CoPt4Ni3Si8 (space group Pm), +0.8% uniaxial strain parallel to [001]
functional: WC
average DOS within approximately ±0.4 eV of the Fermi level: 0.280 states/eV per atom

Hf4Co7Ge6 (space group Im-3m), +0.75% equibiaxial strain in (110)
functional: rev-vdW-DF2
average DOS within approximately ±0.4 eV of the Fermi level: 0.492 states/eV per atom

TaNb4VN6 (space group P4/mmm), at a pressure of 5 GPa
functional: WC
average DOS within approximately ±0.4 eV of the Fermi level: 0.502 states/eV per atom
spin polarization near E_F: 7.55 %
maximum site-projected spin moment: 0.965 μ_B

Ta3AlC2 (space group P63/mmc), -2% biaxial strain in the (0001) plane
functional: GGA-PBE
average DOS within approximately ±0.4 eV of the Fermi level: 0.158 states/eV per atom
E_strain: 17.39 meV atom⁻¹
direction-averaged in-plane stress σ_ip (positive for tension): -10.79 GPa

PdRh2O4 (space group Fd-3m)
functional: GGA-PBEsol
remark: doubtful
average DOS within approximately ±0.4 eV of the Fermi level: 0.854 states/eV per atom

ZrNb5CN5 (space group P3m1), +3% uniaxial strain along [11-20], other dimensions held
functional: GGA-PBEsol
average DOS within approximately ±0.4 eV of the Fermi level: 0.303 states/eV per atom
E_strain: 15.96 meV atom⁻¹
axial stress under uniaxial loading (tensile positive): 15.94 GPa

SnSi11 (space group C222), at a pressure of 12 GPa
functional: SCAN
average DOS within approximately ±0.4 eV of the Fermi level: 0.327 states/eV per atom

Hf3ScTi4Si8 (space group Pm), +2.4% equibiaxial strain in (001)
functional: GGA-PBEsol
average DOS within approximately ±0.4 eV of the Fermi level: 0.424 states/eV per atom
E_strain: 16.68 meV atom⁻¹
direction-averaged in-plane stress σ_ip (positive for tension): 6.747 GPa